Calculated properties

titanium trialuminide (space group I4/mmm, tetragonal), interstitial bromine atom, Br on the Al site with the host atom pushed off it, p(Br2) = 1 bar, assuming no compound formation
functional: r²SCAN+rVV10 on rescaled r²SCAN geometries
remark: not checked against measurements
common logarithm of the equilibrium Br-to-host atom ratio in solid solution at 100 °C: -65.2
common logarithm of the equilibrium Br-to-host atom ratio in solid solution at 400 °C: -38.0
common logarithm of the equilibrium Br-to-host atom ratio in solid solution at 800 °C: -25.3

TiSi2 (space group Cmcm), interstitial Br, Br takes a site of Si and pushes that atom out, under 1 bar of Br2, if no compound forms
functional: r²SCAN+rVV10 on rescaled r²SCAN geometries
remark: not checked against measurements; the lowest interstitial has a host atom off its site, which may take a high barrier to reach
common logarithm of the equilibrium Br-to-host atom ratio in solid solution at 100 °C: -102.8
common logarithm of the equilibrium Br-to-host atom ratio in solid solution at 400 °C: -59.1
common logarithm of the equilibrium Br-to-host atom ratio in solid solution at 800 °C: -38.7